First-principles data

tetragonal ordered SrSe0.5Te0.5 (P4/nmm); r²SCAN; density: 3.968 g/cm³; mean distance to the nearest neighbour: 3.015 Å; lattice constant a: 5.413 Å; lattice constant c: 10.90 Å; mean distance from the Se site to its 5 nearest neighbours: 2.939 Å
MgV2B6 (P6/mmm); r²SCAN; density: 4.316 g/cm³; mean distance to the nearest neighbour: 1.917 Å; lattice constant a: 5.193 Å; lattice constant c: 3.148 Å; mean distance from the V site to its 12 nearest neighbours: 2.335 Å
cubic Cu3SbTe4 (P-43m); r²SCAN; density: 6.115 g/cm³; mean distance to the nearest neighbour: 2.599 Å; lattice constant a: 6.068 Å; mean distance from the Sb site to its 4 nearest neighbours: 2.844 Å
monoclinic Pd3Co7 (C2/m); PBEsol; density: 10.27 g/cm³; mean distance to the nearest neighbour: 2.505 Å; lattice constant a: 13.02 Å; lattice constant b: 3.619 Å; lattice constant c: 5.126 Å; β of the conventional cell: 101.4 °
cubic ZrPdCuTl (F-43m); r²SCAN; density: 11.05 g/cm³; mean distance to the nearest neighbour: 2.833 Å; lattice constant a: 6.542 Å; mean distance from the Cu site to its 8 nearest neighbours: 2.833 Å
rhombohedral CrZnO2 (R-3m); r²SCAN; density: 5.418 g/cm³; mean distance to the nearest neighbour: 1.995 Å; lattice constant a: 2.938 Å; lattice constant c: 18.38 Å; mean distance from the Cr site to its 6 nearest neighbours: 1.981 Å
trigonal HfWNbC3 (P3m1); r²SCAN; density: 12.06 g/cm³; mean distance to the nearest neighbour: 2.226 Å; lattice constant a: 3.177 Å; lattice constant c: 7.740 Å; mean distance from the Hf site to its 6 nearest neighbours: 2.281 Å
monoclinic BiSbTe2O7 (C2/m); HSE06; density: 6.068 g/cm³; mean distance to the nearest neighbour: 1.957 Å; lattice constant a: 13.27 Å; lattice constant b: 7.925 Å; lattice constant c: 8.132 Å; β of the conventional cell: 116.7 °
Mo4AlSn (I422); r²SCAN; density: 8.660 g/cm³; mean distance to the nearest neighbour: 2.452 Å; lattice constant a: 6.252 Å; lattice constant c: 5.195 Å; mean distance from the Mo site to its 5 nearest neighbours: 2.683 Å
CoCuAl3 (I4mm); r²SCAN; density: 5.303 g/cm³; mean distance to the nearest neighbour: 2.484 Å; lattice constant a: 2.987 Å; lattice constant c: 14.28 Å; mean distance from the Co site to its 14 nearest neighbours: 2.682 Å
Mg4As2N (I4/mmm); r²SCAN; density: 3.698 g/cm³; mean distance to the nearest neighbour: 2.267 Å; lattice constant a: 4.139 Å; lattice constant c: 13.68 Å; mean distance from the As site to its 9 nearest neighbours: 2.880 Å
tetragonal W5Mo4Fe (P4/mmm); PBEsol; density: 14.95 g/cm³; mean distance to the nearest neighbour: 2.689 Å; lattice constant a: 3.133 Å; lattice constant c: 15.38 Å; mean distance from the W site to its first shell of neighbours: 2.786 Å